Calculated properties

Crystal & System & Functional & Remark & Molecular adsorption energy (negative if bound) [eV] \\
\hline
methylated a-SiO$_2$ (SiOCH model) with 2.8 Si-CH$_3$ and 1.4 OH per nm² & tricarbonyl(trimethylenemethane)ruthenium adsorbed on a full inhibitor layer of butyl(dimethylamino)dimethylsilane (bound by SiMe2(nBu)(NMe2) + H* → SiC6H15* + C2H7N; 0.7 per nm²), 1.45 nm² cell & r2SCAN+rVV10 & not checked against measurements; one patch of a glass that a learned potential made; the slab may have a lower form & -0.64 \\